| Compound | Symmetry | System | Theory | Remark | Surface energy [J/m2] |
|---|---|---|---|---|---|
| KNaSO4 | P3m1 | (10-11) surface | DFT (r2SCAN) | - | 0.39 |
| NaSrBr3 | R-3 | (01-12) surface | DFT (r2SCAN) | - | 0.21 |
| CuGaGeS4 | I-4 | (121) surface | DFT (r2SCAN) | may be polar | 0.67 |
| CuGaOS | P2_1/c | (100) surface | DFT (r2SCAN) | - | 0.19 |